LaPdSbO6 (space group P-31c), (0001) surface, ending in half a plane of La over 3 O, from the bulk band edges; DFT-HSE06; CBM depth below vacuum 1.8 eV
Ba₂GaNbO₆ (space group #225), O vacancy, at the chemical potential limit most favorable to the defect; r2SCAN with HSE06 band edges; defect formation energy of the +2 charge state for E_F at the valence band edge -4.56 eV; defect formation energy of the +1 charge state for E_F at the valence band edge -1.28 eV; defect formation energy of the 0 charge state for E_F at the valence band edge 2.17 eV; defect formation energy of the -1 charge state for E_F at the valence band edge 6.30 eV; defect formation energy of the -2 charge state for E_F at the valence band edge 10.74 eV
ZrO₂ (space group #137), interstitial Cu (Cuᵢ) diffusion, tetragonal, 1+ charge state; DFT-r2SCAN (remark: r2SCAN's barrier changed by -1.79 eV from the smaller supercell to the larger, so it may not be converged in the cell's size; With this defect the whole of the smaller supercell can distort from the tetragonal structure, and fall in r2SCAN by 0.7 eV; The lowest form's or the saddle's largest moves, in the smaller cell and then in HSE06, add up to over 0.8 Å, so HSE06's value is less sure); 3D migration barrier 1.71 eV
AgSnO(AsO₄) (space group #15), N-on-O substitution, 8f (0.1, 0.21, 0.62); DFT-HSE06; acceptor ionization energy (-/0) 1.24 eV; (-/0) acceptor level below the conduction band 1.06 eV
Wadsley–Roth Nb₉O₂₁(PO₄) (space group #82), C-on-O substitution, 8g (0.05, 0.12, -0.0); r2SCAN with HSE06 band edges (remark: By its imaginary polar vibration the perfect crystal would distort at 0 K, and these numbers are for the undistorted form); unpaired electron number in the q = +4 state 0.00; unpaired electron number in the q = +2 state 0.00; unpaired electron number in the q = +1 state 1; unpaired electron number in the q = -2 state 0.00
Sr₅Cd₂Sb₅F (0 0 1) (space group #63), half a plane of Sb termination above Sr₂SbF; r2SCAN+rVV10; workfunction 4.2 eV
LaRh3Si2 (space group Imma), dilute B solute on Si's site; DFT-r2SCAN (remark: with a chemical potential of -2.19 eV for the replaced atom); ΔH_sol (elemental solute reference) -0.49 eV
TbV₄Fe₈ (1 0 0) (space group #139), V termination above Fe; DFT-r2SCAN; workfunction 4.3 eV
Cd₃BeTe₄ (space group #121), Li-on-Be substitution; r2SCAN+rVV10 with HSE06 band edges; acceptor ionization energy (-/0) 0.12 eV; (-/0) acceptor level below the conduction band 1.94 eV
CaZnOS (space group P63mc), interstitial H; r2SCAN with HSE06 band edges; (-/+) transition level above the valence band 2.73 eV; (-/+) transition level below the conduction band 1.31 eV
PrV₂Al₂₀ (1 1 1) (space group #227), Pr termination above 3 Al and, on the other side, 3 Al termination above 3 Al and 6 Al; DFT-r2SCAN; mean E_surf 1.07 J m-2; average of the principal surface stresses (mean of both faces, tension positive) 2.3 N/m
Ba₀.₆₁₉Sr₀.₃₈₁TiO₃ (space group #221), random alloy; DFT-r2SCAN (remark: The cell didn't keep the structure that is given, since the atoms of one kind of site moved 0.11 Å together, so its values are those of a distorted form); enthalpy of mixing -0.4 meV per atom; solid-solution interaction parameter W -0.009 eV per shared site; density 5.64 g/cm³; relative volume deviation from Vegard's law 1.4 %
Sr3InRhO6 (space group R-3c), interstitial H; r2SCAN with HSE06 band edges; ZPL (h⁺ capture at q = -1) 2.04 eV; lattice reorganization energy λ (h⁺ capture, initial q = -1) 1.03 eV; free-to-bound emission peak (radiative hole capture, initial q = -1) 1.01 eV; emission FWHM at 300 K for hole capture in charge state -1 0.56 eV
Lu3AlO6 (space group R-3), (11-20) surface, ending in half a plane of O over Lu, from the bulk band edges; DFT-HSE06; CBM depth below vacuum 0.3 eV
PbCl2-type CaF₂ (0 1 1), F termination above F and Ca; DFT-r2SCAN; filled surface-state level above E_v 0.41 eV; energy of the lowest unoccupied surface state below the CBM 0.85 eV; average surface stress (f_xx + f_yy)/2 (positive in tension) -0.2 N/m
AgIrF₆ (112̄0) (space group #148), F termination above F, from the bulk band edges; DFT-HSE06; ionization energy 8.6 eV